First-principles data

compound; symmetry; system; theory; result
monoclinic ZrCu7Al5; Cm, monoclinic; Zn_Al center (next to 5 Al, 8 Cu and 1 Zr), site fraction 1/10; r2SCAN; mean density of states in a window of roughly ±0.4 eV centred on EF 0.291 states/eV per atom
hexagonal Ca5Ir3O12; P-62m, hexagonal; Sn_Ir center, site fraction 1/6; PBEsol; mean density of states in a window of roughly ±0.4 eV centred on EF 0.525 states/eV per atom
orthorhombic TiTaNi2Al4; Pmm2, orthorhombic; -; PBEsol; "mean density of states in a window of roughly ±0.4 eV centred on EF 0.718 states/eV per atom; VRH shear modulus G 49.88 GPa; VRH-averaged elastic modulus E 134.4 GPa; ν (Hill average) 0.347; polycrystalline longitudinal elastic wave velocity vl 5.661 km/s; transverse sound velocity vt of the polycrystalline aggregate 2.739 km/s"
tetragonal RuCo3Si4; P4/mmm, tetragonal; Ru_Co⁰ center (site 2 of 2), 32 atoms per supercell; PBEsol; mean density of states in a window of roughly ±0.4 eV centred on EF 0.644 states/eV per atom
Zr3Zn4Se; I4/mcm; In substituting for Zn, 1 in 16; r2SCAN; mean density of states in a window of roughly ±0.4 eV centred on EF 0.473 states/eV per atom
monoclinic Cu5Sb; C2/m, monoclinic; As_Sb center, site fraction 1/6; r2SCAN; mean density of states in a window of roughly ±0.4 eV centred on EF 0.263 states/eV per atom
orthorhombic Y5InGa2; Fmmm, orthorhombic; Hg_In center, site fraction 1/4; MS-B86bl; mean density of states in a window of roughly ±0.4 eV centred on EF 0.944 states/eV per atom
monoclinic HfTi4C2N3; C2/m, monoclinic; -; PBEsol; mean density of states in a window of roughly ±0.4 eV centred on EF 0.323 states/eV per atom
triclinic ordered WTe2.5Se0.5; P1, triclinic; -; HSE06; mean density of states in a window of roughly ±0.4 eV centred on EF 0.283 states/eV per atom
hexagonal BaNi3; P63/mmc, hexagonal; -; r2SCAN; mean density of states in a window of roughly ±0.4 eV centred on EF 1.030 states/eV per atom
LaYPd2; P4/mmm; Pt substituting for Pd, 1 in 16; r2SCAN; mean density of states in a window of roughly ±0.4 eV centred on EF 0.732 states/eV per atom
CoNi6Sb; P4/mmm; -; r2SCAN; "mean density of states in a window of roughly ±0.4 eV centred on EF 0.881 states/eV per atom; spin polarisation near the Fermi level -60.92 %; maximum local spin moment 2.109 Bohr magnetons"
Ca3Pt4Si2; C2/m; As substituting for Si, 1 in 6; r2SCAN+rVV10; mean density of states in a window of roughly ±0.4 eV centred on EF 0.435 states/eV per atom
cubic ScPtNiSn; F-43m, cubic; Ni_Sn⁰ center, 32 atoms per supercell; HSE06; mean density of states in a window of roughly ±0.4 eV centred on EF 0.418 states/eV per atom
orthorhombic MgY2Rh4P3; C222, orthorhombic; Sb_P center (8-fold site), site fraction 1/9; r2SCAN-L; mean density of states in a window of roughly ±0.4 eV centred on EF 0.470 states/eV per atom
tetragonal MnIr3; I4/mmm, tetragonal; B_i⁰ center, 32 atoms per supercell; PBEsol; "mean density of states in a window of roughly ±0.4 eV centred on EF 0.894 states/eV per atom; spin polarisation near the Fermi level -1.20 %; net spin magnetic moment per cell 0.452 Bohr magnetons; maximum local spin moment 2.336 Bohr magnetons"
tetragonal La2Au4CuGa3; P-4m2, tetragonal; Cd_Au center (site 2 of 3), site fraction 1/16; r2SCAN; mean density of states in a window of roughly ±0.4 eV centred on EF 0.516 states/eV per atom
tetragonal Rh4CuAl5; P4/mmm, tetragonal; Co_Rh center (site 2 of 2), site fraction 1/16; r2SCAN; mean density of states in a window of roughly ±0.4 eV centred on EF 0.254 states/eV per atom
Hf6Co4Cu5Au; Amm2; -; PBEsol; "mean density of states in a window of roughly ±0.4 eV centred on EF 0.731 states/eV per atom; enthalpy of mixing ΔH_mix from the P-62m end members Hf3Co2Au3 and Hf3Co2Cu3 -2.348 meV/atom"
monoclinic Ti2Sn3S6Se4; C2/m, monoclinic; -; LDA; mean density of states in a window of roughly ±0.4 eV centred on EF 0.285 states/eV per atom
tetragonal TaPd; P4/nmm, tetragonal; Ce_Ta center, site fraction 1/16; PBEsol; mean density of states in a window of roughly ±0.4 eV centred on EF 0.691 states/eV per atom
monoclinic Sn2Si5C; Pm, monoclinic; Sn_Si⁰ center (site 4 of 5), 32 atoms per supercell; HISS; mean density of states in a window of roughly ±0.4 eV centred on EF 0.162 states/eV per atom
Mg2YSnN; P4/mmm; neutral Sn vacancy, 30-atom cell; r2SCAN; mean density of states in a window of roughly ±0.4 eV centred on EF 0.176 states/eV per atom
tetragonal TaMo4; I4/mmm, tetragonal; v_Ta⁰ center, 25 atoms per supercell; PBEsol; mean density of states in a window of roughly ±0.4 eV centred on EF 0.653 states/eV per atom
tetragonal SrMg2Rh2; I4/mmm, tetragonal; H_i⁰ center, 25 atoms per supercell; HISS; mean density of states in a window of roughly ±0.4 eV centred on EF 0.254 states/eV per atom
ThAgAsO; P4/nmm; -; MS1; mean density of states in a window of roughly ±0.4 eV centred on EF 0.025 states/eV per atom
LaCu6In6; C2/m; Mn substituting for Cu (site 1 of 2), 1 in 12; BLYP; "mean density of states in a window of roughly ±0.4 eV centred on EF 0.357 states/eV per atom; spin polarisation near the Fermi level -18.05 %; net spin magnetic moment per cell 3.634 Bohr magnetons; maximum local spin moment 3.691 Bohr magnetons"
rhombohedral Ba5La3S8; R-3m, rhombohedral; Cs_Ba center (site 2 of 3), site fraction 1/10; WC; mean density of states in a window of roughly ±0.4 eV centred on EF 0.301 states/eV per atom
Mg6Rh2Pt; P-3m1; -; LDA; mean density of states in a window of roughly ±0.4 eV centred on EF 0.337 states/eV per atom
A15 trimolybdenum silicide; -; Pd_Si center, Pd doping level: 12.5%; HSEsol; mean density of states in a window of roughly ±0.4 eV centred on EF 0.374 states/eV per atom
tetragonal CoNi2AgAl4; P4/mmm, tetragonal; Ni_Ag⁰ center, 32 atoms per supercell; BEEF-vdW; "mean density of states in a window of roughly ±0.4 eV centred on EF 0.450 states/eV per atom; spin polarisation near the Fermi level -12.80 %; maximum local spin moment 0.737 Bohr magnetons"
monoclinic Hf3TiSe6Te2; P2/m, monoclinic; I_Se center (next to 3 Hf), site fraction 1/24; SCAN+rVV10; mean density of states in a window of roughly ±0.4 eV centred on EF 0.327 states/eV per atom